Simulation summary

Formula  Symmetry  Case  Method  Remark  Result
tetragonal La2Cu4Ga3Sn  #115  -  r2SCAN+SOC  -  average DOS within approximately ±0.4 eV of the Fermi level 0.503 states/eV per atom
trigonal Zr3Pt2AuAl3  #157  -  MGGAC  -  average DOS within approximately ±0.4 eV of the Fermi level 0.480 states/eV per atom
orthorhombic Sn3GeTe4  #38  -  HISS  -  average DOS within approximately ±0.4 eV of the Fermi level 0.168 states/eV per atom
tetragonal Ti2CrCN2  #107  neutral nitrogen self-interstitial (N_i), 30-atom cell  r2SCAN+rVV10  not the ground state  average DOS within approximately ±0.4 eV of the Fermi level 0.232 states/eV per atom; DOS spin polarization near EF -22.23 %; net magnetic moment of the simulation cell (spin only) 12.21 μ_B; max. atomic spin moment ms 2.340 μ_B